tetragonal ordered CsCl0.5Br0.5 (P4/mmm), +3% biaxial strain in the (001) plane, other dimensions held / DFT (PBEsol) / hole mass (harmonic mean over directions): 1.079 m_e / energy relative to the unstrained cell: 7.832 meV/atom / mean in-plane stress, positive in tension: 1.099 GPa
Pb2ZrTiO6 (P4mm), +1.2% biaxial strain in the (001) plane / DFT (PBEsol) / hole mass (harmonic mean over directions): 0.530 m_e